Crystal & Case & Method & Remark & Result \\
\hline
the gas-phase abstraction Ti(CH3)2Cp2 + NH2 → Ti(CH2)(CH3)Cp2 + NH3 & - & r2SCAN-D4//ωB97X-D3(BJ) & the same calculation in ωB97M-V missed its lab check on transition metals' reaction enthalpies & reaction enthalpy at 298 K -45.1 kJ/mol \\
protolytic elimination of HBr from MoO2Br2 + CH3SH to form MoO2(CH3S)Br in the gas phase & - & ωB97M-V//ωB97X-D3(BJ) & this method missed its lab check on transition metals' reaction enthalpies & reaction enthalpy at 298 K 24.2 kJ/mol; Gibbs energy of reaction at 100 °C and 1 bar 27.6 kJ/mol; Gibbs energy of reaction at 200 °C and 1 bar 28.8 kJ/mol; Gibbs energy of reaction at 300 °C and 1 bar 30.0 kJ/mol; Gibbs energy of reaction at 400 °C and 1 bar 31.1 kJ/mol \\
oxidative addition of SiH2Cl2 to Rh(hfac)(CO)2 in the gas phase, giving Rh(SiH2Cl)(hfac)Cl(CO)2 & hfac: hexafluoroacetylacetonate & PBE0-D3(BJ)//ωB97X-D3(BJ) & the same calculation in ωB97M-V missed its lab check on transition metals' reaction enthalpies; a species has a lower, rearranged form & reaction enthalpy at 298 K 46.5 kJ/mol \\
gas-phase protolysis Ru(dmpd)2 + N2H4 → Ru(NH2NH)(dmpd) + Hdmpd & Hdmpd: 2,4-dimethyl-1,3-pentadiene, dmpd: 2,4-dimethylpentadienyl & ωB97M-V//ωB97X-D3(BJ) & this method missed its lab check on transition metals' reaction enthalpies & reaction enthalpy at 298 K 119.2 kJ/mol; Gibbs energy of reaction at 100 °C and 1 bar 93.6 kJ/mol; Gibbs energy of reaction at 200 °C and 1 bar 87.2 kJ/mol; Gibbs energy of reaction at 300 °C and 1 bar 80.9 kJ/mol; Gibbs energy of reaction at 400 °C and 1 bar 74.7 kJ/mol \\
ligand redistribution WBr5(g) + TiCl4(g) → WBr4Cl(g) + TiBrCl3(g) & - & CCSD(T)//ωB97X-D3(BJ) & not checked against measurements; strong spin-orbit coupling is left out & reaction enthalpy at 298 K 0.7 kJ/mol \\
ligand redistribution TaBr5(g) + BCl3(g) → TaBr4Cl(g) + BBrCl2(g) & - & r2SCAN-D4//ωB97X-D3(BJ) & not checked against measurements & reaction enthalpy at 298 K 7.4 kJ/mol \\
gas-phase oxidative addition NbCp(CO)3 + SiH2Cl2 → Nb(SiH2Cl)CpCl(CO)3 & - & PW6B95-D3(BJ)//ωB97X-D3(BJ) & the same calculation in ωB97M-V missed its lab check on transition metals' reaction enthalpies & reaction enthalpy at 298 K -108.2 kJ/mol \\
gas-phase reaction between WBr5 and SiF2 yielding the insertion product W(SiBrF2)Br4 & - & r2SCAN-D4//ωB97X-D3(BJ) & the same calculation in ωB97M-V missed its lab check on transition metals' reaction enthalpies; strong spin-orbit coupling is left out; an atom bridges the metal and another atom in the product & reaction enthalpy at 298 K -163.4 kJ/mol \\
the gas-phase protolysis BCl(NH2)2 + NH3 → B(NH2)3 + HCl & - & PW6B95-D3(BJ)//ωB97X-D3(BJ) & - & reaction enthalpy at 298 K 16.8 kJ/mol \\
ligand redistribution BH(CH3)2(g) + SiH4(g) → BH2CH3(g) + SiH3CH3(g) & - & PBE0-D3(BJ)//ωB97X-D3(BJ) & not checked against measurements & reaction enthalpy at 298 K 16.2 kJ/mol \\
the gas-phase protolysis WCl6 + CH3SH → W(CH3S)Cl5 + HCl & - & CCSD(T)//ωB97X-D3(BJ) & the same calculation in ωB97M-V missed its lab check on transition metals' reaction enthalpies & reaction enthalpy at 298 K -10.7 kJ/mol \\